DFT results

At the DD-PBE0 on HSE06 geometries level, a vanadium-for-Si substitution adjacent to a C vacancy in 4H-SiC (space group No. 186) (4H polytype, charge -2, spin 1/2, on the hexagonal site of C and the quasi-cubic site of Si, about Cs symmetry) shows a combined contribution of all carbon atoms to the net spin magnetisation of -0.01 electrons, a combined contribution of all silicon atoms to the net spin magnetisation of -0.09 electrons and a combined contribution of all vanadium atoms to the net spin magnetisation of 1.10 electrons.

At the PBEsol on HSE06 geometries level, Mg on C's site next to O on C's site in C (space group Fd-3m) (charge 0, spin 1, about Cs symmetry) (remark: the ground state is unsure) shows a combined contribution of all carbon atoms to the net spin magnetisation of 1.82 electrons, a combined contribution of all magnesium atoms to the net spin magnetisation of 0.07 electrons and a combined contribution of all oxygen atoms to the net spin magnetisation of 0.10 electrons.